DFT results

Crystal; System; Theory; Remark; Result
amorphous InGaZnO4 of low density (5.53 g/cm³); Ga atom (bonded to 4 O at 1.80 to 1.88 Å), defect-free, quenched sample 1; DFT (r2SCAN); "such values missed their lab check; a learned potential made the glass"; "C_Q(⁷¹Ga) -10.4 MHz; quadrupolar asymmetry parameter ηQ 0.54"
gaseous Ni(OAc)⁺; triplet, cation of: (acetato)nickel; B2GP-PLYP-D3(BJ)//ωB97X-D3(BJ); the singlet is spin-contaminated, so the true gap may differ much; singlet–triplet electronic energy gap (ES − ET) 0.41 eV